Computed values

third intermediate in the aqueous cleavage of the Si-N bond of Si(NHSiH3)2F-NHSiH3 (a cluster model of silicon nitride) by HF with H3O⁺, 3 further explicit waters, etchant at 1 mol/L, its parts already together, associative path; at this point: adduct by B3LYP-D4/C-PCM → Si-N distance (bond to the leaving group) 1.703 Å
reaction C2H5* + O* → C2H4* + OH* on the Cu(111) surface by optB88-vdW//rev-vdW-DF2 (remark: the same calculation in rev-vdW-DF2 missed its lab check) → activation barrier from the separately adsorbed reactants 0.58 eV
non-crystalline In-Zn oxide of metal composition In:Zn = 1:2, Zn atom (bonded to 5 O; 3.64 Å from the defect) at an O vacancy holding one H (charge -1; as H on metal; the missing O was bonded to 2 In and 2 Zn; nearest metals Zn at 1.9 Å, Zn at 2.0 Å, In at 2.2 Å, In at 2.4 Å and Zn at 3.3 Å) by DFT-r2SCAN (remark: such values missed their lab check; a learned potential made the glass; it may ionize in a larger cell; metals trap two of the electrons, and in HSE06 such forms are almost never as stable as charge +1) → quadrupole coupling C_Q of ⁶⁷Zn -23.3 MHz, field-gradient asymmetry η 0.39
bixbyite indium oxide (Ia-3, #206), native oxygen interstitial, charge -1, spin 1/2, about C1 symmetry, nucleus: In with 6 O at 2.14 to 2.23 Å, 3.64 Å from the atom with the most spin by r²SCAN on HSE06 geometries (remark: this charge is never the stable one; the isotropic part lacks core polarization) → isotropic ¹¹⁵In hyperfine coupling a -57.3 MHz, axial ¹¹⁵In hyperfine coupling b (A∥ = a + 2b) 1.13 MHz
the reaction MoI4(g) + 2 HCHO(g) → Mo(s) + 2 CO(g) + 4 HI(g) by ωB97M-V with measured sublimation enthalpies (remark: this method missed its lab check) → reaction enthalpy at 298 K -0.32 eV
O3 adsorbed on bare rutile TiO2(110), coverage 0.87 per nm², intact by rev-vdW-DF2//r²SCAN+rVV10 (remark: the gap nearly closes, so it's sensitive to the cell and method; depends on the slab's thickness) → adsorption energy (negative if bound) -0.75 eV
β-Si3N4(0001) terminated with 6.0 OH nm⁻² and 6.0 NH nm⁻², ordered monolayer of the silanetriol C6H8O3Si (O-H* + R-Si(OH)3 → O-Si(OH)2R* + H2O, R = phenyl), coverage 4 molecules nm⁻², 2 per surface cell by BEEF-vdW on rev-vdW-DF2 geometries (remark: not checked against measurements; the silanes aren't cross-linked) → reaction energy per molecule (from the uncoated surface and the gas, negative if favourable) -0.43 eV
amorphous In-Ga-Zn oxide (In:Ga:Zn = 1:3:2), O atom (bonded to 1 In and 2 Ga at 1.84 to 2.12 Å), defect-free, quenched sample 5 by HSE06 on r²SCAN geometries (remark: such values missed their lab check; a learned potential made the glass) → quadrupole coupling C_Q of ¹⁷O 6.20 MHz
the reaction Al(C2H5)Br2* → Al(C2H5)Br* + Br* on Al/Sc-terminated Al3Sc(111) by harmonic transition-state theory on r²SCAN+rVV10//rev-vdW-DF2 (remark: the same calculation in rev-vdW-DF2 missed its lab check on barriers) → log10 of the forward rate constant in s⁻¹ (200 °C) 11.2, log10 of the forward rate constant in s⁻¹ (300 °C) 11.5, log10 of the forward rate constant in s⁻¹ (400 °C) 11.6, log10 of the backward rate constant in s⁻¹ (300 °C, per site at unit coverages) 10.1, log10 of the reaction probability per collision from the gas (300 °C) 0.0
perovskite SrTiO3 with 1 Ta for Ti and 1 N for O in 8 formula units, lowest arrangement found, stress-free, space group P1 by r²SCAN+rVV10 (remark: not checked against measurements) → share of O in the valence band edge 0.63, share of N in the valence band edge 0.29, share of Ti in the conduction band edge 0.91
LaNi2Si (R-3m, #166) by r²SCAN + Boltzmann transport (remark: this method missed its lab check) → phonon-limited resistivity at 673 K (along a) 30.3 μΩ cm, phonon-limited resistivity at 673 K (along c) 115 μΩ cm, phonon-limited resistivity at 673 K (averaged over directions) 40.2 μΩ cm
water-induced Si–C bond scission in aqueous Si(NH2)3-CH2SiH3 (a molecular model of SiCN), microsolvated by 3 additional waters, in pure water, associative channel by PBE0-D3(BJ)/SMD//B3LYP-D4 (remark: this method missed its lab check) → Gibbs energy of the reactant complex relative to the separated reactants (25 °C) -1.7 kJ/mol, Gibbs energy of the first transition state relative to the separated reactants (Si-O forms, 25 °C) 69.4 kJ/mol, Gibbs energy of the first intermediate relative to the separated reactants (adduct, 25 °C) -10.6 kJ/mol, Gibbs energy of the second transition state relative to the separated reactants (Si-O forms and 2 H transfers, 25 °C) 80.2 kJ/mol, Gibbs energy of the second intermediate relative to the separated reactants (adduct, 25 °C) 11.7 kJ/mol, Gibbs energy of the third transition state relative to the separated reactants (Si-C breaks and H transfer, 25 °C) 100.6 kJ/mol
clean InP(001)-2×4 with mixed dimers, neutral N atom on P's site, 2.77 nm² cell by RPBE//r²SCAN+rVV10 (remark: r2SCAN+rVV10 missed its lab check) → segregation energy from the seventh atomic layer to the third atomic layer (negative if favourable) -0.21 eV, segregation energy from the seventh atomic layer to the fifth atomic layer (negative if favourable) -0.11 eV
Si–N bond rupture upon H3PO4 attack on the silicon nitride model compound Si(OH)3-NH2 in aqueous media, microsolvated by 4 extra waters, 1 mol/L etchant, associative route by LC-ωPBE-D3(BJ)/SMD//B3LYP-D4 (remark: this method missed its lab check) → Gibbs energy of the reactant complex relative to the separated reactants (25 °C) -11.6 kJ/mol, Gibbs energy of the first transition state relative to the separated reactants (Si-O forms, 25 °C) 2.0 kJ/mol, Gibbs energy of the intermediate relative to the separated reactants (adduct, 25 °C) -30.2 kJ/mol, Gibbs energy of the second transition state relative to the separated reactants (Si-N breaks, 25 °C) -2.8 kJ/mol, Gibbs energy of the product complex relative to the separated reactants (25 °C) -68.1 kJ/mol
reaction Ru(dmbd)(CO)3* → Ru(CH3C(CH)C(CH2)CH3)(CO)3* + H* on Ru/Si-terminated CsCl-type RuSi(110) precovered with 1.2 dmbd per nm², 1.7 nm² cell, dmbd: 2,3-dimethylbutadiene by harmonic transition-state theory on optB88-vdW//rev-vdW-DF2 (remark: the same calculation in rev-vdW-DF2 missed its lab check on clean surfaces' barriers; may be too fast, as any rise to the separated fragments isn't counted) → log10 of the forward rate constant in s⁻¹ (200 °C) 1.0, log10 of the forward rate constant in s⁻¹ (300 °C) 3.1, log10 of the forward rate constant in s⁻¹ (400 °C) 4.5, log10 of the reaction probability per collision from the gas (300 °C, if the layer doesn't block it) -6.5
argutite (germanium dioxide), vacancy–vacancy complex (Va_O–Va_O), charge state +2 by DFT-r2SCAN (remark: such values missed their lab check) → initial-state Ge 2p binding-energy shift from the perfect crystal (mean over 2 atoms 1.4 Å from the defect's centre) 0.95 eV, initial-state O 1s binding-energy shift from the perfect crystal (mean over 4 atoms 2.4 Å from the defect's centre) 0.79 eV, initial-state Ge 2p binding-energy shift from the perfect crystal (mean over 2 atoms 3.3 Å from the defect's centre) 0.86 eV, initial-state O 1s binding-energy shift from the perfect crystal (mean over 8 atoms 3.6 Å from the defect's centre) 0.88 eV, initial-state O 1s binding-energy shift from the perfect crystal (mean over 2 atoms 5.1 Å from the defect's centre) 0.95 eV